Simulation summary

Compound, Symmetry, Case, Theory, Remark, Result
Cd2SnSeS3, "Cm, #8", -, PBEsol, -, aggregate shear-wave velocity V_S 1.678 km/s; Θ_D (elastic) 187.0 K
Pt6SiGe3, "C2/m, #12", uniaxial strain ∥ [100]: +1.6%, PBEsol, -, DOS near E_F (about ±0.2 eV) 0.375 states/eV per atom; strain energy E_s 1.752 meV per atom; stress along the uniaxial loading direction (positive for tension) 2.152 GPa
Rb2CsRhF6, Fm-3m, -, optB88-vdW, -, wavenumber of the lowest-lying optical phonon at the Brillouin zone centre (negative if imaginary) -112.5 cm^-1
Sr2PtH4, I4/mmm, -, SevenNet-l3i5 (machine-learned potential), without LO-TO splitting, highest Γ-point phonon frequency 2029 cm^-1
Pt2SnPdSe8, P-1, -, rev-vdW-DF2, -, DOS near E_F (about ±0.4 eV) 0.272 states/eV per atom
CaZnW2O8, "I-4, #82", -, PBEsol, doubtful: the cell and its end members may not have kept one structure, mixing energy relative to CaWO4 and ZnWO4 in the I41/a structure 29.37 meV per atom
Ni4AlGe3, Im-3m, -, r2SCAN, -, DOS near E_F (about ±0.2 eV) 0.375 states/eV per atom
NbRu2Cu, "P4/mmm, #123", -, PBEsol, -, ⟨ρλ⟩ (orientational average) 7.451 10⁻¹⁶ Ω m²; resistivity–mean free path product in the basal plane 6.432 10⁻¹⁶ Ω m²; c-axis resistivity–mean free path product 10.91 10⁻¹⁶ Ω m²; Poisson's ratio ν_H in the Hill approximation 0.313; v_L (polycrystal) 6.125 km/s; aggregate shear-wave velocity V_S 3.195 km/s
Al2BAs3, I-4m2, at 4 GPa, r2SCAN, -, volume per atom 18.9 Å³/atom
MoNi3Zn2, "P4/mmm, #123", -, LDA, doubtful: it includes the strain energy of another functional's geometry, enthalpy of formation -0.20 eV per atom
Zr2VB4, "Immm, #71", +1.2% equibiaxial strain in (001), PBEsol, -, volume per atom 10.9 Å³/atom
B2 RhAl, -, uniaxial strain ∥ [110]: -1%, r2SCAN, -, DOS near E_F (about ±0.2 eV) 0.264 states/eV per atom; ⟨v_F⟩ 5.844 10⁵ m/s; strain energy E_s 1.216 meV per atom; stress along the uniaxial loading direction (positive for tension) -2.963 GPa